Simulation summary

r2SCAN predicts that the (120) PtSnS surface (space group Pca2_1, orthorhombic) (top layer Pt, then Sn2S2) has a surface energy per unit area of 1.3 J/m2. r²SCAN+rVV10 gives the (001) Nb2S surface (space group P4/nmm, tetragonal) (top layer S, then Nb) a surface energy per unit area of 0.3 J/m2. r2SCAN gives the (211) ScNiB4 surface (space group Pbam, orthorhombic) (top layer ScNiB4, then ScNiB4) a surface energy per unit area of 2.0 J/m2. r2SCAN gives the (112) surface of UCo2P2 (space group P4/nmm) (ending in Co over P) a surface energy per unit area of 1.6 J/m2. r2SCAN gives the (10-10) surface of TmIrSn (space group P-62m) (ending in Tm over Ir) a surface energy per unit area of 1.5 J/m2. r2SCAN gives the (001) Na3ScF6 surface (space group P2_1/c, monoclinic) (top layer NaF, then F) a surface energy per unit area of 0.5 J/m2. r²SCAN+rVV10 gives the (010) C16H20CoN14S2 surface (space group P-1, triclinic) (top layer H (out of 3 H), then 2 H (out of H2N2), C (out of CH), C, H (out of CH), 2 N (out of H2N2), 2 H (out of 3 H) and CHN) a surface energy per unit area of 0.2 J/m2. r²SCAN+rVV10 predicts that the (021) surface of HfTe5 (space group Cmcm) (ending in half a plane of Te over half a plane of Te and Te) has a surface energy per unit area of 0.3 J/m2. r2SCAN gives the (0001) BaRu2O6 surface (space group P-31m, trigonal) (top layer a half layer of Ba, then 3 O) a surface energy per unit area of 0.8 J/m2. r2SCAN predicts that the (10-11) Sc2RuZn3 surface (space group R-3m, rhombohedral) (top layer a half layer of Zn, then Sc) has a surface energy per unit area of 1.6 J/m2. r²SCAN+U predicts that the (110) columbite CoNb2O6 surface (top layer O, then O and CoNb) has a surface energy per unit area of 1.1 J/m2. r²SCAN+rVV10 predicts that the (110) C12H12Cl4Cu2N6 surface (space group C2/c, monoclinic) (top layer H, then H (out of CH2), N, H, CH (out of CH2), C and 2 C) has a surface energy per unit area of 0.2 J/m2. r2SCAN predicts that the (20-21) surface of Y2PtSi3 (space group P6/mmm) (ending in PtSi3 over 4 Y) has a surface energy per unit area of 1.3 J/m2. r²SCAN+rVV10 predicts that the (001) ordered CdTe0.5Se0.5 surface (space group I-42d, tetragonal) (top layer a half layer of Cd, then TeSe) has a surface energy per unit area of 0.5 J/m2. r2SCAN gives the (010) SrLaMgTaO6 surface (space group Pc, monoclinic) (top layer O, then O and La) a surface energy per unit area of 1.4 J/m2. r²SCAN+rVV10 predicts that the (10-10) CaAgBi surface (space group P6_3mc, hexagonal) (top layer a half layer of Ca, then AgBi) has a surface energy per unit area of 0.9 J/m2. r²SCAN+U gives the (0001) surface of CoPtF6 (space group R-3) (ending in half a plane of Co over 3 F) a surface energy per unit area of 0.8 J/m2. r2SCAN predicts that the (110) C15 Laves phase BaRh2 surface (top layer a half layer of Rh, then BaRh) has a surface energy per unit area of 1.0 J/m2. r2SCAN gives the (110) surface of NbFe4Ru (space group F-43m) (ending in half a plane of Fe over NbFe2Ru) a surface energy per unit area of 2.6 J/m2. r2SCAN gives the (010) MnTiVSe2S2 surface (space group Cm, monoclinic) (top layer MnTiVSe2S2, then MnTiVSe2S2) a surface energy per unit area of 0.7 J/m2. r2SCAN gives the (103) surface of LaRu2Si2 (space group I4/mmm) (ending in Ru over Si) a surface energy per unit area of 1.7 J/m2. r2SCAN predicts that the (110) α-Na2UO4 surface (top layer Na, then O) has a surface energy per unit area of 0.5 J/m2. r2SCAN gives the (100) Co2MnSn surface (space group Fm-3m, cubic) (top layer a half layer of Co, then MnSn) a surface energy per unit area of 2.0 J/m2. r²SCAN+U predicts that the (100) surface of beta-MnO2 (space group P42/mnm) (ending in O over Mn) has a surface energy per unit area of 1.5 J/m2. r2SCAN predicts that the (10-11) surface of TmCo4B (space group P6/mmm) (ending in half a plane of Tm over Co) has a surface energy per unit area of 2.3 J/m2. r2SCAN gives the (100) ScFeSi surface (space group Pnma, orthorhombic) (top layer Sc, then Fe) a surface energy per unit area of 2.4 J/m2. r2SCAN gives the (10-10) Zr5AgSn3 surface (space group P6_3/mcm, hexagonal) (top layer Sn, then Zr) a surface energy per unit area of 1.4 J/m2. r2SCAN predicts that the (110) FeCo3Ga4 surface (space group P4/mmm, tetragonal) (top layer FeCo3Ga4, then FeCo3Ga4) has a surface energy per unit area of 1.6 J/m2. r2SCAN predicts that the (001) Ca6Ga2O surface (space group P2_1/c, monoclinic) (top layer a half layer of O, then 2 Ca) has a surface energy per unit area of 0.8 J/m2. r2SCAN gives the (010) ScGe2 surface (space group Cmcm, orthorhombic) (top layer a half layer of Ge, then Sc) a surface energy per unit area of 1.1 J/m2. r²SCAN+rVV10 gives the (100) Ag2HgSiTe2Se2 surface (space group C2, monoclinic) (top layer Ag, then Te) a surface energy per unit area of 0.3 J/m2. r²SCAN+U predicts that the (110) NiGa2O4 surface (space group P4_122, tetragonal) (top layer a half layer of Ga, then NiGaO4, Ga, NiGaO4, Ga, NiGaO4 and Ga) has a surface energy per unit area of 1.6 J/m2.